Computed values

W in place of one Mo atom in the top plane of the Mo(110) surface by RPBE on rescaled rev-vdW-DF2 geometries (remark: the same calculation in rev-vdW-DF2 missed its lab check on pure metals) → substitution energy E_sub (W on the Mo site, elemental solid reference states) 0.17 eV, segregation energy ΔE_seg referenced to a like site 4.4 Å beneath the surface (negative values favour this site) 0.17 eV
antimony replacing one host atom in the outermost plane of the iridium (111) surface, Sb relaxes off the site by r²SCAN+rVV10 on rescaled rev-vdW-DF2 geometries (remark: the same calculation in rev-vdW-DF2 missed its lab check on pure metals) → substitution energy of Sb for Ir (Sb referenced to gas-phase SbH3 minus 3/2 H2, Ir to solid Ir) -2.56 eV, segregation energy ΔE_seg referenced to a like site 4.4 Å beneath the surface (negative values favour this site) -2.40 eV
phosphorus replacing one host atom in the outermost plane of the ruthenium (10-10) surface by RPBE on rescaled rev-vdW-DF2 geometries (remark: the same calculation in rev-vdW-DF2 missed its lab check on pure metals) → substitution energy of P for Ru (P referenced to gas-phase PH3 minus 3/2 H2, Ru to solid Ru) -1.78 eV, segregation energy ΔE_seg referenced to a like site 4.6 Å beneath the surface (negative values favour this site) -2.53 eV
germanium incorporated at one Si lattice site 4.5 Å beneath the CoSi2(111) surface (Si-terminated) by rev-vdW-DF2 (remark: this method missed its lab check on pure metals; the thin clean slab is slightly more stable with its upper planes slid) → substitution energy E_sub (Ge on the Si site, elemental solid reference states) 0.70 eV, segregation energy ΔE_seg referenced to a like site 6.1 Å beneath the surface (negative values favour this site) 0.00 eV
Ag_Ni defect 1.7 Å beneath the Ni/Si-terminated (111) surface of NiSi, axes b < a < c by r²SCAN+rVV10 on rescaled rev-vdW-DF2 geometries (remark: the same calculation in rev-vdW-DF2 missed its lab check on pure metals; metastable, as the impurity lies lower away from the site) → formation energy of substitutional Ag on the Ni site, referenced to solid Ag and ferromagnetic solid Ni 2.22 eV, segregation energy ΔE_seg referenced to a like site 4.0 Å beneath the surface (negative values favour this site) -0.29 eV
O in place of one Si atom 5.4 Å below the Sc-terminated ScSi(010) surface, axes c < a < b, O relaxes off the site by RPBE on rescaled rev-vdW-DF2 geometries (remark: the same calculation in rev-vdW-DF2 missed its lab check on pure metals) → formation energy of substitutional O on the Si site relative to H2O(g) − H2(g) and Si(s) 0.46 eV
substitutional Cu at a lattice site 4.5 Å below the stepped Rh(211) surface by BEEF-vdW on rescaled rev-vdW-DF2 geometries (remark: the same calculation in rev-vdW-DF2 missed its lab check on pure metals) → substitution energy E_sub (Cu on the Rh site, elemental solid reference states) 0.36 eV
Al in place of one Si atom 0.3 Å below the Si-terminated C49-TiSi2(021) surface, axes a < c < b by BEEF-vdW on rescaled rev-vdW-DF2 geometries (remark: the same calculation in rev-vdW-DF2 missed its lab check on pure metals; the real surface would probably be partly covered by its own adatoms) → substitution energy E_sub (Al on the Si site, elemental solid reference states) 0.31 eV, segregation energy ΔE_seg referenced to a like site 5.1 Å beneath the surface (negative values favour this site) 0.17 eV
single Cl-for-Si substitution 4.5 Å deep in the Mo/Si-terminated (110) slab of tetragonal MoSi2 by BEEF-vdW on rescaled rev-vdW-DF2 geometries (remark: the same calculation in rev-vdW-DF2 missed its lab check on pure metals) → Cl_Si defect formation energy with chemical potentials fixed by gas-phase HCl minus ½ H2 for Cl and the elemental solid for Si 4.24 eV
Ge in place of one Si atom 1.9 Å below the Si-terminated NbSi2(10-12) surface by rev-vdW-DF2 (remark: this method missed its lab check on pure metals) → substitution energy E_sub (Ge on the Si site, elemental solid reference states) 0.45 eV, segregation energy ΔE_seg referenced to a like site 4.1 Å beneath the surface (negative values favour this site) 0.06 eV